According to r²SCAN+U, MnTcO3 [Pnma] has a magnetization M of 0.0 μ_B/atom. At the r²SCAN+U level, CsCrVO3F3 [Pnma] (remark: the magnetic order is undecided) shows a magnetization M of 0.3 μ_B/atom. At the r²SCAN+rVV10 level, potassium orthovanadate (K3VO4) [Pnma] shows a magnetization M of 0.0 μ_B/atom. According to r²SCAN+rVV10, KWO3 [Pm-3m] has a magnetization M of 0.0 μ_B/atom. At the DFT (r2SCAN) level, TiNbN2 [P6_3/mmc] (remark: the magnetic order is undecided) shows a magnetization M of 0.0 μ_B/atom. According to r²SCAN+rVV10, LaThAs2 [R-3m] has a magnetization M of 0.0 μ_B/atom. At the r²SCAN+rVV10 level, Mn6Sb2S9 [P-31m] shows a magnetization M of 0.0 μ_B/atom. At the r²SCAN+rVV10 level, Cs2ZnSnTe4 [I-42m] shows a magnetization M of 0.0 μ_B/atom. According to r²SCANh, wolframite-type MgWO4 [P2/c] has a magnetization M of 0.0 μ_B/atom. At the DFT (r2SCAN) level, Pt2Au4Ga [P4/mmm] shows a magnetization M of 0.0 μ_B/atom. According to DFT (r2SCAN), MoON [Pc] has a magnetization M of 0.0 μ_B/atom. At the r²SCAN+rVV10 level, KSbS2 [C2/c] shows a magnetization M of 0.0 μ_B/atom. According to DFT (r2SCAN), Nb3C [Pmmn] has a magnetization M of 0.0 μ_B/atom. At the DFT (r2SCAN) level, CuAu3Ga4Al4 [P-43m] shows a magnetization M of 0.0 μ_B/atom. According to r²SCAN+rVV10, CaAl2Se4 [Cccm] has a magnetization M of 0.0 μ_B/atom. According to r²SCAN+rVV10, BiV3O9 [C2/m] has a magnetization M of 0.0 μ_B/atom. According to DFT (r2SCAN), Pm3Pd20P6 [Fm-3m] (remark: 4f moments left out) has a magnetization M of 0.0 μ_B/atom. According to r²SCAN+rVV10, InGaAl2Sb4 [I-4] has a magnetization M of 0.0 μ_B/atom. According to DFT (r2SCAN), FeAsSe [P2_1/c] has a magnetization M of 0.0 μ_B/atom. According to hybrid DFT (HSE06), Lu4SnGe2O12 [Cm] has a magnetization M of 0.0 μ_B/atom. At the DFT (r2SCAN) level, vanadium oxytrifluoride (VOF3) [P2_1/c] shows a magnetization M of 0.0 μ_B/atom. According to DFT (r2SCAN), niobium diboride (NbB2) [R-3m] has a magnetization M of 0.0 μ_B/atom. According to DFT (PBEsol), silicon hexaboride (SiB6) [R-3m] has a magnetization M of 0.1 μ_B/atom. According to hybrid DFT (HSE06), Au2SiO3 [Cmcm] has a magnetization M of 0.0 μ_B/atom. At the DFT (r2SCAN) level, BaAl4GeTe8 [C2] shows a magnetization M of 0.0 μ_B/atom. At the DFT (r2SCAN) level, MgHg2 [I4/mmm] shows a magnetization M of 0.0 μ_B/atom. At the r²SCAN+rVV10 level, NaNbSiO5 [P21/c] shows a magnetization M of 0.0 μ_B/atom. According to DFT (PBEsol), K2C8(BH4) [R3m] has a magnetization M of 0.0 μ_B/atom. At the DFT (r2SCAN) level, Sr3Au2Al2O5 [I213] shows a magnetization M of 0.0 μ_B/atom. According to hybrid DFT (HSE06), BaGeAs2O6 [R-3] has a magnetization M of 0.0 μ_B/atom. According to DFT (r2SCAN), Zr2VCo [Pnma] has a magnetization M of 0.0 μ_B/atom. According to DFT (r2SCAN), Pt6Sn2B [Fm-3m] has a magnetization M of 0.0 μ_B/atom.